Computed values

* Cd5S4Se (R3m), +1% biaxial strain in the (0001) plane: DFT (r2SCAN) harmonic average of the effective mass of holes over crystal directions 0.394 m0, strain energy E<sub>s</sub> 1.282 meV per atom, mean biaxial stress (tension positive) 0.946 GPa
* ZrGa6 (Fm-3m): OFR2 volume 18 Å³ per atom
* Ca2 Mg1 O6 S1 (Fm-3m, no. 225): DFT (PBEsol) Voigt–Reuss–Hill shear modulus 102.9 GPa, Hill-averaged Young's modulus 254.4 GPa, single-crystal elastic constant C11 288.8 GPa, single-crystal elastic constant C12 96.97 GPa, single-crystal elastic constant C44 107.8 GPa
* Ga1 Lu1 O3 (Imma, no. 74): DFT (PBEsol) volume 11 Å³ per atom